[rev-vdW-DF2] Mg1 Rh2 Ta1 [P4/mmm, No. 123], (110)-oriented surface, d_slab = 6.4 Å: density of states within about 0.2 eV of the Fermi level = 0.819 states/eV per atom
[PET-OMat-S (machine-learned potential)] Au8 Bi1 In4 Sb3 [Fmm2, No. 42]: shear modulus (Hill average) = 13.71 GPa, Young's modulus (Hill average) = 38.53 GPa, highest zone-centre vibration of the computed cell = 158.7 cm⁻¹, energy of mixing from InAu2Bi and InAu2Sb in the Pmma structure = -1.906 meV/atom, Poisson's ratio (Hill average) = 0.405, longitudinal speed of sound in a polycrystal = 2.767 km/s
[hybrid DFT (HSE06)] La2 O6 Sn1 Sr1 [P21/c, No. 14]: computed band gap = 3.44 eV
[DFT (PBEsol)] Ga1 Ge1 Mn1 [I4/mmm, No. 139], (100)-oriented surface, d_slab = 7.8 Å: computed band gap = 0.00 eV
[DFT (PBEsol)] FeNiAs [P31m], neutral As vacancy (next to 6 Fe and 3 Ni), 27-atom cell (remark: not the ground state): density of states within about 0.4 eV of the Fermi level = 0.827 states/eV per atom, spin polarisation near the Fermi level = -45.86 %, net spin moment of the cell = 17.39 μB, largest spin moment on one atom = 2.476 μB
[DFT (PBEsol)] Au2 Pd1 Sn4 [C2/m, No. 12], (010)-oriented surface, d_slab = 4.2 Å: density of states within about 0.2 eV of the Fermi level = 0.586 states/eV per atom
[hybrid DFT (HSE06)] Ir1 O6 Po1 Rb1 [P312, No. 149], Po_i×, 27-site supercell: computed widest gap near the Fermi level = 0.799 eV, computed gap between filled and empty levels = 0.799 eV, net spin moment of the cell = 2 μB, largest spin moment on one atom = 0.561 μB
[DFT (r2SCAN)] Si2 V2 W1 [P4/mbm, No. 127], (100)-oriented surface, d_slab = 12.9 Å: mean distance to the nearest neighbour = 2.427 Å, distance between the film's outermost nuclei = 11.59 Å, shortest distance between two atoms = 2.357 Å
[DFT-LDA] Cl6 Cs1 Re1 [R-3, No. 148], (11-20)-oriented surface, d_slab = 14.0 Å: density of states within about 0.2 eV of the Fermi level = 0.692 states/eV per atom, spin polarisation near the Fermi level = 99.43 %, largest spin moment on one atom = 1.360 μB
[hybrid DFT (HSE06)] I1 K1 O3 [R3, No. 146], V_O× (site 3 of 4), 40-site supercell: computed widest gap near the Fermi level = 3.122 eV, computed gap between filled and empty levels = 3.122 eV; vs experiment: undoped I1 K1 O3 (P1): optical gap = 4.02 eV (single crystal, 298 K, optical absorption edge)
[hybrid DFT (HSE06)] Ni5 Pd1 Se8 [I-4m2, No. 119], V_Ni× (4-fold site), 28-atom supercell, elemental reference states (remark: doubtful: it includes the strain energy of another functional's geometry): formation energy = 0.40 eV
[PET-MAD-S 1.6 (machine-learned potential)] Ge2 Hf1 Ta2 [P4/mbm, No. 127]: volume = 17.1 Å³ per atom